r2SCAN+rVV10 predicts that the (101) facet of chalcopyrite ZnGeSb2 (remark: may be polar) has a surface formation energy of 0.76 J m⁻².